A Ru atom (in a molecule with no bond to the surface; bonded to 10 C) of intact adsorbed Ru(EtCp)2 on β-Si3N4(0001) with 6.0 NH2 and 6.0 NH per nm² (coverage 0.67 per nm²) was studied in r²SCAN+rVV10, where its shortest Ru–C bond length equals 2.17 Å, its maximum bond distance r<sub>max</sub>(Ru–C) equals 2.19 Å and its height above the topmost non-hydrogen atom of the adsorbate-free surface equals 3.7 Å.